Computed values

* In₄Ga₃AlN₈ [P4̄]: GFN1-xTB (tight binding) compression modulus 87 GPa
* Ir₃Ni₃GeSi₂ [P6̄]: PET-OMat-S (machine-learned potential) compression modulus 220 GPa
* Ti2CN [P4/mmm]: SevenNet-l3i5 (machine-learned potential) compression modulus 260 GPa
* MgCdZnO₃ [P3m1]: SevenNet-0 (machine-learned potential) compression modulus 158 GPa